the formation of [Co(C3H2O4)(H2O)4]⁺(aq) from [Co(C3H3O4)(H2O)5]²⁺(aq) with release of H⁺ and H2O into solution (ligand, in any protonation state: malonate) was studied in PBE0-D3(BJ)/SMD//B3LYP-D4 with no outer waters and a literature proton hydration energy (remark: the same calculation in ωB97M-V/SMD missed its lab check; the method's mean absolute error on like measurements is 4.1 log units), where its dissociation constant (pKa, 25 °C) equals -5.4.
Within r2SCAN-D4/SMD//B3LYP-D4 with no outer waters and a literature proton hydration energy, the aqueous acid–base equilibrium [WO2(C2H4NO2)(C2H5NO2)(OH)] ⇌ H⁺ + [WO3(C2H4NO2)(C2H5NO2)]⁻ (ligand, in any protonation state: glycinate) (remark: the same calculation in ωB97M-V/SMD missed its lab check; the method's mean absolute error on like measurements is 4.0 log units) is found to have a dissociation constant (pKa, 25 °C) of 4.9.
the ionization of [Ce(NO3)(H2O)7]²⁺ in water to H⁺ and the conjugate base [Ce(NO3)(OH)(H2O)6]⁺ (ligand, in any protonation state: nitrate) was studied in PBE0-D3(BJ)/SMD//B3LYP-D4 with no outer waters and a literature proton hydration energy (remark: the same calculation in ωB97M-V/SMD missed its lab check; the method's mean absolute error on like measurements is 4.1 log units), where its dissociation constant (pKa, 25 °C) equals 8.4.
Within ωB97M-V/SMD//B3LYP-D4 with 12 explicit outer waters, the aqueous equilibrium [VO(C6H7O7)(OH)(H2O)]⁺ ⇌ [VO(C6H6O7)(OH)(H2O)] + H⁺ (ligand, in any protonation state: citrate) (remark: this method missed its lab check; the method's mean absolute error on like measurements is 1.6 log units) is found to have a dissociation constant (pKa, 25 °C) of -1.9 and a standard Gibbs free energy of reaction at 25 °C of -11.0 kJ mol⁻¹.
the aqueous equilibrium [Bi(C4H4O6)(H2O)5]⁺ ⇌ [Bi(C4H3O6)(H2O)3] + 2 H2O + H⁺ (ligand, in any protonation state: L-tartrate) was studied in LC-ωPBE-D3(BJ)/SMD//B3LYP-D4 with no outer waters and a literature proton hydration energy (remark: the same calculation in ωB97M-V/SMD missed its lab check; the method's mean absolute error on like measurements is 4.1 log units), where its dissociation constant (pKa, 25 °C) equals -1.2.
the acid dissociation [Au(C3H4N2)(H2O)]⁺ ⇌ [Au(C3H4N2)(OH)] + H⁺ in water (ligand, in any protonation state: imidazole) was studied in DLPNO-CCSD(T)/CBS//B3LYP-D4 plus ωB97M-V/SMD solvation with no outer waters and a literature proton hydration energy (remark: the same calculation in ωB97M-V/SMD missed its lab check; the method's mean absolute error on like measurements is 4.4 log units), where its dissociation constant (pKa, 25 °C) equals 3.5.
the ionization of [Au(C2H3O2)(H2O)3]²⁺ in water to H⁺ and the conjugate base [Au(C2H3O2)(OH)(H2O)2]⁺ (ligand, in any protonation state: acetate) was studied in ωB97M-V/SMD//B3LYP-D4 with 12 explicit outer waters (remark: this method missed its lab check; the method's mean absolute error on like measurements is 1.6 log units), where its dissociation constant (pKa, 25 °C) equals -4.4 and its standard Gibbs free energy of reaction at 25 °C equals -25.4 kJ mol⁻¹.
Within r2SCAN-D4/SMD//B3LYP-D4 with no outer waters and a literature proton hydration energy, the aqueous acid–base equilibrium [Ge(C3H2O4)2(H2O)2] ⇌ H⁺ + [Ge(C3H2O4)2(OH)(H2O)]⁻ (ligand, in any protonation state: malonate) (remark: the same calculation in ωB97M-V/SMD missed its lab check; the method's mean absolute error on like measurements is 4.0 log units) is found to have a dissociation constant (pKa, 25 °C) of -5.2.
Within PBE0-D3(BJ)/SMD//B3LYP-D4 with no outer waters and a literature proton hydration energy, the aqueous acid–base equilibrium [Ag(CH2N5)(H2O)] ⇌ H⁺ + [Ag(CH2N5)(OH)]⁻ (ligand, in any protonation state: 5-aminotetrazolate) (remark: the same calculation in ωB97M-V/SMD missed its lab check; the method's mean absolute error on like measurements is 4.1 log units) is found to have a dissociation constant (pKa, 25 °C) of 11.8.
the acid dissociation [Pt(HSO4)(H2O)3]⁺ ⇌ [Pt(SO4)(H2O)3] + H⁺ in water (ligand, in any protonation state: sulfate) was studied in LC-ωPBE-D3(BJ)/SMD//B3LYP-D4 with no outer waters and a literature proton hydration energy (remark: the same calculation in ωB97M-V/SMD missed its lab check; the method's mean absolute error on like measurements is 4.1 log units), where its dissociation constant (pKa, 25 °C) equals -5.8.
Within r2SCAN-D4/SMD//B3LYP-D4 with 12 explicit outer waters, the ionization of [Cr(C2HO4)(H2O)4]²⁺ in water to H⁺ and the conjugate base [Cr(C2O4)(H2O)4]⁺ (ligand, in any protonation state: oxalate) (remark: the same calculation in ωB97M-V/SMD missed its lab check; the method's mean absolute error on like measurements is 2.6 log units) is found to have a dissociation constant (pKa, 25 °C) of -6.7.
the aqueous equilibrium [TeO2(OH)(H2O)]⁻ ⇌ [TeO3]²⁻ + H2O + H⁺ was studied in ωB97M-V/SMD//B3LYP-D4 with 12 explicit outer waters (remark: this method missed its lab check; the method's mean absolute error on like measurements is 1.6 log units), where its dissociation constant (pKa, 25 °C) equals 10.6 and its standard Gibbs free energy of reaction at 25 °C equals 60.2 kJ mol⁻¹.
Within r2SCAN-D4/SMD//B3LYP-D4 with no outer waters and a literature proton hydration energy, the aqueous equilibrium [Ca(SO4)(H2O)7] ⇌ [Ca(SO4)(OH)(H2O)5]⁻ + H2O + H⁺ (ligand, in any protonation state: sulfate) (remark: the same calculation in ωB97M-V/SMD missed its lab check; the method's mean absolute error on like measurements is 4.0 log units) is found to have a dissociation constant (pKa, 25 °C) of 14.8.
the aqueous acid–base equilibrium [Hf(C2H3O2)2(OH)2(H2O)2] ⇌ H⁺ + [Hf(C2H3O2)2(OH)3(H2O)]⁻ (ligand, in any protonation state: acetate) was studied in DLPNO-CCSD(T)/CBS//B3LYP-D4 plus ωB97M-V/SMD solvation with no outer waters and a literature proton hydration energy (remark: the same calculation in ωB97M-V/SMD missed its lab check; the method's mean absolute error on like measurements is 4.4 log units), where its dissociation constant (pKa, 25 °C) equals 7.0.
Within ωB97M-V/SMD//B3LYP-D4 with 12 explicit outer waters plus a DLPNO-CCSD(T) correction found without them, the acid dissociation [Ru(C5H7O2)(H2O)4]⁺ ⇌ [Ru(C5H7O2)(OH)(H2O)3] + H⁺ in water (ligand, in any protonation state: acetylacetonate) (remark: the same calculation in ωB97M-V/SMD missed its lab check; the method's mean absolute error on like measurements is 1.9 log units) is found to have a dissociation constant (pKa, 25 °C) of 10.1.
Within ωB97M-V/C-PCM//B3LYP-D4 with no outer waters and a literature proton hydration energy, the acid dissociation [Fe(C2H3O2)(H2O)5]⁺ ⇌ [Fe(C2H3O2)(OH)(H2O)4] + H⁺ in water (ligand, in any protonation state: acetate) (remark: the same calculation in ωB97M-V/SMD missed its lab check) is found to have a dissociation constant (pKa, 25 °C) of 8.9.
the aqueous equilibrium [Cd(C2H3O2)(H2O)5]⁺ ⇌ [Cd(C2H3O2)(OH)(H2O)3] + H2O + H⁺ (ligand, in any protonation state: acetate) was studied in ωB97M-V/SMD//B3LYP-D4 with 12 explicit outer waters (remark: this method missed its lab check; the method's mean absolute error on like measurements is 1.6 log units), where its dissociation constant (pKa, 25 °C) equals 9.3 and its standard Gibbs free energy of reaction at 25 °C equals 53.3 kJ mol⁻¹.
the aqueous-phase conversion of [Fe(C4H5O6)(H2O)4]⁺ to [Fe(C4H4O6)(H2O)3] with release of H2O and H⁺ (ligand, in any protonation state: L-tartrate) was studied in r2SCAN-D4/SMD//B3LYP-D4 with no outer waters and a literature proton hydration energy (remark: the same calculation in ωB97M-V/SMD missed its lab check; the method's mean absolute error on like measurements is 4.0 log units), where its dissociation constant (pKa, 25 °C) equals 0.2.
the ionization equilibrium [LaF4(H2O)3]⁻ ⇌ H⁺ + [LaF4(OH)(H2O)2]²⁻ in water was studied in ωB97M-V/SMD//B3LYP-D4 with 12 explicit outer waters (remark: this method missed its lab check; the method's mean absolute error on like measurements is 1.6 log units), where its dissociation constant (pKa, 25 °C) equals 15.7 and its standard Gibbs free energy of reaction at 25 °C equals 89.9 kJ mol⁻¹.
Within r2SCAN-D4/SMD//B3LYP-D4 with 12 explicit outer waters, the ionization equilibrium [Cu(C10H13N2O8)]⁻ ⇌ H⁺ + [Cu(C10H12N2O8)]²⁻ in water (ligand, in any protonation state: ethylenediaminetetraacetate) (remark: the same calculation in ωB97M-V/SMD missed its lab check; the method's mean absolute error on like measurements is 2.6 log units) is found to have a dissociation constant (pKa, 25 °C) of 4.2.
Bi(C2H5O7P2)(H2O)4(aq) + H2O = Bi(C2H5O7P2)(OH)(H2O)4⁻ + H⁺ (ligand, in any protonation state: 1-hydroxyethane-1,1-diphosphonate) was studied in LC-ωPBE-D3(BJ)/SMD//B3LYP-D4 with no outer waters and a literature proton hydration energy (remark: the same calculation in ωB97M-V/SMD missed its lab check; the method's mean absolute error on like measurements is 4.1 log units), where its dissociation constant (pKa, 25 °C) equals 6.6.
Within r2SCAN-D4/SMD//B3LYP-D4 with 12 explicit outer waters, the aqueous acid–base equilibrium [Ba(C4H4O6)(H2O)6] ⇌ H⁺ + [Ba(C4H4O6)(OH)(H2O)5]⁻ (ligand, in any protonation state: L-tartrate) (remark: the same calculation in ωB97M-V/SMD missed its lab check; the method's mean absolute error on like measurements is 2.6 log units) is found to have a dissociation constant (pKa, 25 °C) of 15.4.
Within ωB97M-V/SMD//B3LYP-D4 with no outer waters and a literature proton hydration energy, the aqueous equilibrium [Sr(C2H5O7P2)(H2O)7]⁻ ⇌ [Sr(C2H4O7P2)(H2O)5]²⁻ + 2 H2O + H⁺ (ligand, in any protonation state: 1-hydroxyethane-1,1-diphosphonate) (remark: this method missed its lab check; the method's mean absolute error on like measurements is 4.1 log units) is found to have a dissociation constant (pKa, 25 °C) of 9.4 and a standard Gibbs free energy of reaction at 25 °C of 53.6 kJ mol⁻¹.
the aqueous-phase conversion of [Sn(HSO4)(H2O)4]⁺ to [Sn(SO4)(H2O)3] with release of H2O and H⁺ (ligand, in any protonation state: sulfate) was studied in r2SCAN-D4/SMD//B3LYP-D4 with 12 explicit outer waters (remark: the same calculation in ωB97M-V/SMD missed its lab check; the method's mean absolute error on like measurements is 2.6 log units), where its dissociation constant (pKa, 25 °C) equals -2.8.
the aqueous acid–base equilibrium [Fe(C6H6O7)(H2O)3] ⇌ H⁺ + [Fe(C6H5O7)(H2O)3]⁻ (ligand, in any protonation state: citrate) was studied in PBE0-D3(BJ)/SMD//B3LYP-D4 with 12 explicit outer waters (remark: the same calculation in ωB97M-V/SMD missed its lab check; the method's mean absolute error on like measurements is 2.2 log units), where its dissociation constant (pKa, 25 °C) equals 1.2.
Within PBE0-D3(BJ)/SMD//B3LYP-D4 with no outer waters and a literature proton hydration energy, the aqueous acid–base equilibrium [B(C2O4)(OH)(H2O)] ⇌ H⁺ + [B(C2O4)(OH)2]⁻ (ligand, in any protonation state: oxalate) (remark: the same calculation in ωB97M-V/SMD missed its lab check; the method's mean absolute error on like measurements is 4.1 log units) is found to have a dissociation constant (pKa, 25 °C) of -5.1.
Within r2SCAN-D4/SMD//B3LYP-D4 with no outer waters and a literature proton hydration energy, the ionization of [Pd(C2H8N2)(H2O)2]²⁺ in water to H⁺ and the conjugate base [Pd(C2H8N2)(OH)(H2O)]⁺ (ligand, in any protonation state: ethylenediamine) (remark: the same calculation in ωB97M-V/SMD missed its lab check; the method's mean absolute error on like measurements is 4.0 log units) is found to have a dissociation constant (pKa, 25 °C) of 3.3.
the aqueous equilibrium [Cu(C10H12N2O8)]²⁻ + H2O ⇌ [Cu(C10H12N2O8)(OH)]³⁻ + H⁺ (ligand, in any protonation state: ethylenediaminetetraacetate) was studied in ωB97M-V/C-PCM//B3LYP-D4 with no outer waters and a literature proton hydration energy (remark: the same calculation in ωB97M-V/SMD missed its lab check), where its dissociation constant (pKa, 25 °C) equals 22.0.
the aqueous equilibrium [Pd(C2H4NO2)(H2O)2]⁺ ⇌ [Pd(C2H4NO2)(OH)(H2O)] + H⁺ (ligand, in any protonation state: glycinate) was studied in DLPNO-CCSD(T)/CBS//B3LYP-D4 plus ωB97M-V/SMD solvation with no outer waters and a literature proton hydration energy (remark: the same calculation in ωB97M-V/SMD missed its lab check; the method's mean absolute error on like measurements is 4.4 log units; a structure keeps a stray imaginary mode), where its dissociation constant (pKa, 25 °C) equals 5.6.
the aqueous equilibrium [Mg(C6H5O2)(H2O)4]⁺ ⇌ [Mg(C6H4O2)(H2O)4] + H⁺ (ligand, in any protonation state: catecholate) was studied in PBE0-D3(BJ)/SMD//B3LYP-D4 with 12 explicit outer waters (remark: the same calculation in ωB97M-V/SMD missed its lab check; the method's mean absolute error on like measurements is 2.2 log units), where its dissociation constant (pKa, 25 °C) equals 5.7.
the aqueous equilibrium [Au(C5H7O2)(H2O)] ⇌ [Au(C5H7O2)(OH)]⁻ + H⁺ (ligand, in any protonation state: acetylacetonate) was studied in r2SCAN-D4/SMD//B3LYP-D4 with no outer waters and a literature proton hydration energy (remark: the same calculation in ωB97M-V/SMD missed its lab check; the method's mean absolute error on like measurements is 4.0 log units), where its dissociation constant (pKa, 25 °C) equals 6.9.
Within PBE0-D3(BJ)/SMD//B3LYP-D4 with no outer waters and a literature proton hydration energy, the ionization equilibrium [Mn(C2H5O7P2)(H2O)4]⁻ ⇌ H⁺ + [Mn(C2H4O7P2)(H2O)4]²⁻ in water (ligand, in any protonation state: 1-hydroxyethane-1,1-diphosphonate) (remark: the same calculation in ωB97M-V/SMD missed its lab check; the method's mean absolute error on like measurements is 4.1 log units) is found to have a dissociation constant (pKa, 25 °C) of 11.0.